Computed values

Q: What does MACE-MPA-0 (machine-learned potential) give for BaSrSnBiO6 (space group F-43m)?
A: The highest zone-center phonon frequency of the computed cell is 667.4 cm-1.

Q: What does SevenNet-0 (machine-learned potential) give for W2TiHf2N5 (space group Imm2)?
A: The highest zone-center phonon frequency of the computed cell is 548.5 cm-1.

Task: estimate the SG4 result for BaSrSO (space group I-4m2).
Answer: highest zone-center phonon frequency of the computed cell 362.2 cm-1

Task: estimate the PET-OMat-S (machine-learned potential) result for Mg8Cu5AuGe2 (space group C2/m).
Answer: highest zone-center phonon frequency of the computed cell 272.6 cm-1 and formation energy referenced to the R-3m phases of Mg4Au3Ge and Mg4Cu3Ge -3.990 meV atom⁻¹